tetragonal Hf(P2S6)2 (#88)
functional: r2SCAN + SOC
valence spin splitting: 0.00 meV
valence spin splitting coefficient α: 0.00 eV Å
conduction spin splitting: 0.00 meV
conduction spin splitting coefficient α: 0.00 eV Å

cubic Tl2BaO4 (#227)
functional: r2SCAN + SOC
valence spin splitting: 0.00 meV
valence spin splitting coefficient α: 0.00 eV Å
conduction spin splitting: 0.00 meV
conduction spin splitting coefficient α: 0.00 eV Å

triclinic C12H12AgK5N2O22S4 (#2)
functional: r2SCAN + SOC
valence spin splitting: 0.00 meV
valence spin splitting coefficient α: 0.00 eV Å
conduction spin splitting: 0.00 meV
conduction spin splitting coefficient α: 0.00 eV Å

In2SeS (P3m1)
functional: r2SCAN + SOC
valence spin splitting: 20 meV
conduction spin splitting: 0.00 meV
conduction spin splitting coefficient α: 0.20 eV Å

monoclinic AuSbSe (#7)
functional: r2SCAN + SOC
valence spin splitting: 170 meV
conduction spin splitting: 35 meV

orthorhombic Ca5VN5 (#57)
functional: r2SCAN + SOC
valence spin splitting: 0.00 meV
valence spin splitting coefficient α: 0.00 eV Å
conduction spin splitting: 0.00 meV
conduction spin splitting coefficient α: 0.00 eV Å

Ba3SnO4 (Pmn21)
functional: r2SCAN + SOC
valence spin splitting: 0.00 meV
valence spin splitting coefficient α: 0.09 eV Å
conduction spin splitting: 0.00 meV

monoclinic C14H14Cl2N4Zn (#4)
functional: r2SCAN + SOC
valence spin splitting: 3 meV
conduction spin splitting: 0.00 meV

Tl2CdSnO6 (R3)
functional: r2SCAN + SOC
valence spin splitting: 47 meV
conduction spin splitting: 0.00 meV
conduction spin splitting coefficient α: 0.07 eV Å

rhombohedral FrPt2S3 (#166)
functional: r2SCAN + SOC
valence spin splitting: 0.00 meV
valence spin splitting coefficient α: 0.00 eV Å
conduction spin splitting: 0.00 meV
conduction spin splitting coefficient α: 0.00 eV Å

orthorhombic Ba(OH)2·H2O (#26)
functional: r2SCAN + SOC
valence spin splitting: 0.00 meV
conduction spin splitting: 0.00 meV

monoclinic Sr3Th2ZrP6 (#12)
functional: r2SCAN + SOC
valence spin splitting: 0.00 meV
valence spin splitting coefficient α: 0.00 eV Å
conduction spin splitting: 0.00 meV
conduction spin splitting coefficient α: 0.00 eV Å

triclinic C5H8N12O5 (#2)
functional: r2SCAN + SOC
valence spin splitting: 0.00 meV
valence spin splitting coefficient α: 0.00 eV Å
conduction spin splitting: 0.00 meV
conduction spin splitting coefficient α: 0.00 eV Å

Ag2HgSCl2 (Cmc21)
functional: r2SCAN + SOC
valence spin splitting: 5 meV
conduction spin splitting: 0.00 meV

FrSn2Cl5 (I4/mcm)
functional: r2SCAN + SOC
valence spin splitting: 0.00 meV
valence spin splitting coefficient α: 0.00 eV Å
conduction spin splitting: 0.00 meV
conduction spin splitting coefficient α: 0.00 eV Å

La2HgOsO8 (C2/m)
functional: r2SCAN + SOC
valence spin splitting: 0.00 meV
valence spin splitting coefficient α: 0.00 eV Å
conduction spin splitting: 0.00 meV
conduction spin splitting coefficient α: 0.00 eV Å

monoclinic Li2CeSe3 (#12)
functional: r2SCAN + SOC
valence spin splitting: 0.00 meV
valence spin splitting coefficient α: 0.00 eV Å
conduction spin splitting: 0.00 meV
conduction spin splitting coefficient α: 0.00 eV Å

SbCl4F (I-4)
functional: r2SCAN + SOC
valence spin splitting: 12 meV
conduction spin splitting: 0.00 meV

trigonal LaAgMo2O8 (#164)
functional: r2SCAN + SOC
valence spin splitting: 0.00 meV
valence spin splitting coefficient α: 0.00 eV Å
conduction spin splitting: 0.00 meV
conduction spin splitting coefficient α: 0.00 eV Å

C14H12Br4 (P-1)
functional: r2SCAN + SOC
valence spin splitting: 0.00 meV
valence spin splitting coefficient α: 0.00 eV Å
conduction spin splitting: 0.00 meV
conduction spin splitting coefficient α: 0.00 eV Å

triclinic C28H34N4O4 (#2)
functional: r2SCAN + SOC
valence spin splitting: 0.00 meV
valence spin splitting coefficient α: 0.00 eV Å
conduction spin splitting: 0.00 meV
conduction spin splitting coefficient α: 0.00 eV Å

Rb3Y3PtO8 (R-3m)
functional: r2SCAN + SOC
valence spin splitting: 0.00 meV
valence spin splitting coefficient α: 0.00 eV Å
conduction spin splitting: 0.00 meV
conduction spin splitting coefficient α: 0.00 eV Å

orthorhombic Ba2CdTe3 (#62)
functional: r2SCAN + SOC
valence spin splitting: 0.00 meV
valence spin splitting coefficient α: 0.00 eV Å
conduction spin splitting: 0.00 meV
conduction spin splitting coefficient α: 0.00 eV Å

IrBrCl2 (Cm)
functional: r2SCAN + SOC
valence spin splitting: 15 meV
valence spin splitting coefficient α: 0.06 eV Å
conduction spin splitting: 15 meV